Calculated properties

* KNaSrBr₄ in Imma: r²SCAN+rVV10 Na quadrupolar coupling magnitude 1.55 MHz, highest NQR transition frequency for Na 0.852 MHz, electric field gradient (EFG) Vzz at strontium nuclei 4.64 ×10²¹ V/m², quadrupole asymmetry parameter for strontium 0.46, Sr quadrupolar coupling magnitude 34.2 MHz, highest NQR transition frequency for Sr 5.60 MHz
* Dy₂SiO₄Se in Pbcm: r2SCAN meta-GGA Se 4p orbital occupancy per atom 4.8, occupied Se 4p band center relative to the valence band maximum -1.80 eV